{"formula": "NaTaSi₂N₄", "sg": "#194", "xc": "r²SCAN", "formation energy [eV/atom]": -1.03}